First-principles data

PdCuNiSn (F-43m), at 2.5 GPa by vdW-DF -> computed band gap 0.00 eV
P4S3Se3 (Cm), (001) in-plane biaxial strain of -2.4% by PBE+D3(BJ) -> computed band gap 0.00 eV
Si2GeO6 (C2) by LDA -> computed band gap 4.62 eV
AgCu (P4/mmm), uniaxial [001] strain of -1.5% by MS2 -> computed band gap 0.00 eV
ZrSnO4 (C2), +1.5% biaxial strain in the (001) plane, other dimensions held by LDA (remark: doubtful: a control may not isolate what it is meant to, or may not be quite as described) -> computed band gap 2.47 eV
CdZnS2 (R3m) by r2SCAN -> computed band gap 1.79 eV
HZO (P21), keeping the HfTiO4 lattice by HSE06 -> computed band gap 5.93 eV
MgMnO8Ti4 (F-43m) by PBE -> computed band gap 0.00 eV
GePt2Si (Pmc21), uniaxial [010] strain of +0.75% by LDA -> computed band gap 0.00 eV
quartz (silica) (P3221) by GW (G0W0 from PBE) -> computed band gap 8.71 eV; vs experiment: band gap = 9.0 eV (quartz, approximate)
PZT 50/50 (I4/m) by HSEsol -> computed band gap 3.22 eV
silver (C2/m), (001) in-plane biaxial strain of +2.4% by MS2 -> computed band gap 0.00 eV; vs experiment: unstrained Ag (phase not stated): band gap = 0 eV (a metal, no gap)
NaInCl4 (R-3m) by PBEsol -> computed band gap 1.74 eV
bismuth telluride (R-3m) by HSE03 -> computed band gap 0.45 eV; vs experiment: band gap = 0.13 eV (trigonal)
MgSb4Zn5 (P-42m), P = 4.5 GPa by LDA -> computed band gap 0.00 eV
PbZn3Se2Te2 (Cm), -2.4% biaxial strain in the (010) plane by PBE+D3 -> computed band gap 0.88 eV